Calculated properties

orthorhombic GaCrIr₂O₈ (Immm) by rMS-RPBEl (remark: doubtful: it includes the strain energy of another functional's geometry) -> energy of mixing from IrGaO4 and IrCrO4 in the Cmmm structure -4.053 meV/atom